When tetragonal Ni7As2Te (100) (I4/mmm, no. 139) (7.6 Å film) is calculated with BEEF-vdW, the computed energy gap is 0.00 eV.
We ran rev-vdW-DF2 on a nanosheet of rhombohedral Hf3S2SeTe3 (R3, no. 146) (4 layers) and found that its computed energy gap is 0.00 eV.
We ran LAK on the (11-20) surface of Al4AsSb3 (P3m1) (10.6 Å film) (remark: doubtful: it includes the strain energy of another functional's geometry) and found that its γ_surf is 0.58 J/m^2.
We ran r2SCAN+rVV10 on bismuth on the titanium site in tetragonal K2TiNbO6 (P4mm, no. 99) (1 in 4) and found that its energy of substitution is 6.06 eV.
We ran r2SCAN meta-GGA on F substituting for O in Ba2MgUO6 (Fm-3m) (1 in 18) (remark: doubtful: it includes the strain energy of another functional's geometry) and found that its energy of substitution is -1.00 eV.
When cubic Cu2Sn3Pb (Pn-3m, no. 224) is calculated with DFT (PBEsol) (remark: doubtful), the electronic DOS in a window of about ±0.4 eV centered on the Fermi energy is 0.527 states/eV per atom and the mixing energy relative to CuSn2 and CuPb2 in the Fm-3m structure is 11.93 meV atom⁻¹.
When a neutral O vacancy (next to 3 Al and 1 Zn) in Zn2InAl3O8 (R-3m) (28-atom cell, from the pure elements) is calculated with HSE06 hybrid DFT (remark: doubtful: it includes the strain energy of another functional's geometry), the defect formation energy is 6.17 eV.
When boron on the phosphorus site in tetragonal SrScP (P4/nmm, no. 129) (1 in 8) is calculated with r2SCAN meta-GGA, the electronic DOS in a window of about ±0.4 eV centered on the Fermi energy is 0.717 states/eV per atom.